Simulation summary

Na3LiBe2S4 (Cm); optB88-vdW (remark: doubtful: it includes the strain energy of another functional's geometry); alloy formation enthalpy from the Ibam parent compounds Na2BeS2 and Li2BeS2: 13.88 meV/atom
NaLi3Be2S4 (Cm); optB88-vdW (remark: doubtful: it includes the strain energy of another functional's geometry); alloy formation enthalpy from the Ibam parent compounds Na2BeS2 and Li2BeS2: 14.88 meV/atom
NaLiBeS2 (#46); PET-OMAD-S (machine-learned potential) (remark: doubtful: the cell and its end members may not have kept one structure); alloy formation enthalpy from the Ibam parent compounds Na2BeS2 and Li2BeS2: 24.99 meV/atom